HSE06 hybrid DFT gives Si self-diffusion along the Σ5 (310)[001] symmetric tilt grain boundary in diamond-cubic Si (in the 0 charge state) (remark: not checked against measurements; a lower path may exist) an E_m of the Si vacancy along [1-30] of 1.72 eV, a silicon self-interstitial migration barrier, [001] direction of 0.63 eV and a silicon self-interstitial migration barrier, [1-30] direction of 0.49 eV.